Computed values

Task: estimate the MEAM (force field) result for MnCoFe6 (R-3m).
Answer: C44 70.18 GPa

In the lab, InAs (F-43m) shows a Poisson's ratio of 0.3, a longitudinal speed of sound of 4.2 km/s, a transverse speed of sound of 2.35 km/s and a Debye temperature of 249 K (bulk value).
Q: What does DFT (PBEsol) give for NaCl-type InAs?
A: The C44 is 17.81 GPa, the ν_H is 0.317, the polycrystalline P-wave velocity is 4.026 km/s, the polycrystalline shear wave velocity is 2.085 km/s and the Debye temperature Θ_D from the average sound velocity is 246.0 K.

Q: What does PET-MAD-S 1.6 (machine-learned potential) give for La2Ag4MgCd (P4/mmm)?
A: The C44 is 2.23 GPa, the ν_H is 0.469, the polycrystalline P-wave velocity is 2.910 km/s, the polycrystalline shear wave velocity is 0.702 km/s and the Debye temperature Θ_D from the average sound velocity is 83.56 K.

Q: What does PET-OMat-S (machine-learned potential) give for Ni4AgCuSn2 (R-3m)?
A: The C44 is 25.03 GPa, the ν_H is 0.420, the polycrystalline P-wave velocity is 4.250 km/s, the polycrystalline shear wave velocity is 1.581 km/s and the Debye temperature Θ_D from the average sound velocity is 221.6 K.

Task: estimate the DFT (PBEsol) result for Ba2Ag2PBi (P-6m2).
Answer: C44 25.80 GPa

Task: estimate the SevenNet-0 (machine-learned potential) result for ZrGeO4 (I-4m2).
Answer: C44 43.14 GPa, ν_H 0.365, polycrystalline P-wave velocity 6.855 km/s, polycrystalline shear wave velocity 3.156 km/s and Debye temperature Θ_D from the average sound velocity 450.1 K

Q: What does GFN1-xTB (tight binding) give for GaAlP2 (P3m1)?
A: The C44 is 30.40 GPa.

In the lab, MnNi3 (Pm-3m) shows an ordered moment of 3.2 μB (for Mn, ordered alloy).
Q: What does optB88-vdW give for L12 MnNi3?
A: The C44 is 138.8 GPa and the largest local magnetic moment (spin contribution) is 3.169 μB.

Task: estimate the DFT (PBEsol) result for Pd3Hg (Pm-3m).
Answer: C44 65.02 GPa, ν_H 0.392, polycrystalline P-wave velocity 4.094 km/s, polycrystalline shear wave velocity 1.729 km/s and Debye temperature Θ_D from the average sound velocity 232.3 K

Q: What does SevenNet-0 (machine-learned potential) give for LaY4As5 (R-3m)?
A: The C44 is 43.10 GPa.

Task: estimate the PET-OMat-S (machine-learned potential) result for Ni2AgAl2 (R-3m).
Answer: C44 51.95 GPa, ν_H 0.335, polycrystalline P-wave velocity 5.241 km/s, polycrystalline shear wave velocity 2.608 km/s and Debye temperature Θ_D from the average sound velocity 362.9 K

Task: estimate the MACE-MPA-0 (machine-learned potential) result for NbAsO5 (P4/nmm).
Answer: C44 33.00 GPa, ν_H 0.281, polycrystalline P-wave velocity 5.763 km/s, polycrystalline shear wave velocity 3.181 km/s and Debye temperature Θ_D from the average sound velocity 439.5 K

Q: What does PET-OMat-S+D3(BJ) (machine-learned potential) give for InGaSe2 (P63mc)?
A: The C44 is 8.83 GPa and the ν_H is 0.276.

Task: estimate the PET-OMat-S (machine-learned potential) result for HfNbN2 (P-6).
Answer: C44 150.1 GPa, ν_H 0.261, polycrystalline P-wave velocity 6.618 km/s, polycrystalline shear wave velocity 3.763 km/s and Debye temperature Θ_D from the average sound velocity 540.8 K

Task: estimate the DFT (PBE) result for In3P2Sb (P3m1) (remark: doubtful).
Answer: C44 21.89 GPa, ν_H 0.310, theoretical Vickers hardness (H_v, empirical model) 3.244 GPa, polycrystalline P-wave velocity 3.967 km/s, polycrystalline shear wave velocity 2.083 km/s and Debye temperature Θ_D from the average sound velocity 224.4 K

Q: What does PET-OMat-S (machine-learned potential) give for CoAgCu3 (I4mm)?
A: The C44 is 66.28 GPa, the ν_H is 0.351, the polycrystalline P-wave velocity is 4.590 km/s, the polycrystalline shear wave velocity is 2.200 km/s and the Debye temperature Θ_D from the average sound velocity is 314.3 K.